At the PBEsol level, the Σ5 (210)[001] symmetric tilt grain boundary in diamond-cubic Si (remark: from thin grains and few k-points, so it can be tenths of an eV off) shows an energy of the highest occupied state relative to the bulk valence-band top of -0.06 eV and a lowest empty level referenced to the bulk CBM of 0.06 eV. According to r2SCAN, the Σ19 (532)[-111] symmetric tilt grain boundary in rock-salt MgO (remark: from thin grains and few k-points, so it can be tenths of an eV off) has an energy of the highest occupied state relative to the bulk valence-band top of 0.37 eV and a lowest empty level referenced to the bulk CBM of -1.47 eV. According to PBEsol, the diamond-structure C asymmetric tilt GB (Σ = 3, GB planes (221̄) and (001), tilt axis [11̄0]) (remark: from thin grains and few k-points, so it can be tenths of an eV off; the two grains' band edges are offset, which narrows the gap; a lower structure may exist) has an energy of the highest occupied state relative to the bulk valence-band top of -0.02 eV and a lowest empty level referenced to the bulk CBM of -2.60 eV. According to r2SCAN, the Σ5 (210)[001] symmetric tilt grain boundary in diamond-cubic Ge (remark: from thin grains and few k-points, so it can be tenths of an eV off) has an energy of the highest occupied state relative to the bulk valence-band top of -0.10 eV and a lowest empty level referenced to the bulk CBM of 0.02 eV. According to r2SCAN, the Σ13 (320)[001] symmetric tilt grain boundary in rutile SnO2 (remark: from thin grains and few k-points, so it can be tenths of an eV off; may depend on the cell's size) has an energy of the highest occupied state relative to the bulk valence-band top of -0.05 eV and a lowest empty level referenced to the bulk CBM of -0.24 eV.